{"compound": "thermal ALD of Mo on Mo(110) using MoF5 and Si2H6", "system": "doses: 10 Pa for 2 s then 100 Pa for 10 s, with 5 s purges", "method": "a mean-field microkinetic model on r²SCAN+rVV10//rev-vdW-DF2 (worse than guessing on published processes)", "remark": "this model missed its lab check; some by-products' volatility is assumed; self-limited growth", "net per-cycle Mo growth at 100 °C [atoms/nm²]": 8.2, "net per-cycle Mo growth at 300 °C [atoms/nm²]": 9.5, "net per-cycle Mo growth at 400 °C [atoms/nm²]": 13}